At the r2SCAN level, Pr$_2$Mn$_3$CoSi$_4$ (space group P$\bar{4}$m2) (remark: 4f moments left out) shows a largest atomic moment of 3.56 μB, a magnetisation of 0.29 T, a size of the spin polarisation at Fermi level of 26 % and a lead of parallel spins over the best other order of -104 meV per magnetic atom.

At the r²SCAN+rVV10 level, the (100) surface of Pb2TiO(SeO3)2ClF (space group P21) shows a surface energy of 0.5 J/m2.

At the HSE06 level, Li$_2$Cu$_2$ZrSe$_4$ (space group C2/m) shows a calculated least direct gap of 0.60 eV and a calculated band gap with spin-orbit coupling of 0.55 eV.

At the r²SCAN+U+rVV10 level, Cu5O2(AsO4)2 (space group P-1) shows a largest atomic moment of 0.70 μB, a magnetisation of 0.00 T and a lead of parallel spins over the best other order of -12 meV per magnetic atom.

At the r2SCAN level, YVO$_3$(100) surface (space group Pnma) shows a surface energy of 1.5 J/m2.

At the HSE06 level, SrCoRuO$_5$ (space group C2/c) shows a calculated least direct gap of 1.95 eV.

According to AFQMC on cohesion (with the RPA's size correction), KTl$_2$ScF$_6$ (space group Fm$\bar{3}$m) has a cohesive energy by AFQMC of 4.537 eV per atom and a share of the cohesive energy that comes from correlation of 29 %.

At the r2SCAN level, Ba$_2$LaFe$_3$O$_9$(001) surface (space group P4/mmm) shows a surface energy of 1.0 J/m2.